W2TcSn (Fm-3m) was studied in r2SCAN+rVV10, where its formation energy equals 0.62 eV/atom.

Within r2SCAN, KB4O6Br (P3) is found to have a formation energy of -2.39 eV/atom.

Within r2SCAN+rVV10, thorium tritelluride (P2_1/m) is found to have a formation energy of -1.14 eV/atom.

Within r2SCAN, TmGaO3 (P-3c1) is found to have a formation energy of -3.07 eV/atom.

Within HSE06, TlAlO2 (I-42d) is found to have a formation energy of -2.15 eV/atom.

TbNiSb2 (P4/nmm) was studied in r2SCAN, where its formation energy equals -0.77 eV/atom.

Within vdW-DF-cx, TlIF6 (R-3) is found to have a formation energy of -1.70 eV/atom.

Ho2NiBi4 (P-4m2) was studied in r2SCAN, where its formation energy equals -0.57 eV/atom.